DFT results

According to r2SCAN+rVV10 shifted to the HSE06 gap, Ba3InBi3 [P63/m, no. 176] has a refractive index for 589 nm light polarised normal to the c axis of 3.82 and a RI at 589 nm (along c) of 2.79.